Within HSE06, the Ti–La complex (TiHf–LaHf) in HfZrO4 [Pc, monoclinic] (polar orthorhombic phase, Hf and Zr in alternate (001) planes, charge 0, spin 1/2, about C1 symmetry, nucleus: Hf with 7 O at 2.09 to 2.19 Å, 2.13 Å from the atom with the most spin) (remark: a lower, rearranged state exists) is found to have a net spin on the atom (in its Voronoi cell) of -0.008 electrons, a net p spin on the atom (in its PAW sphere) of -0.001 electrons and a net d spin on the atom (in its PAW sphere) of -0.007 electrons.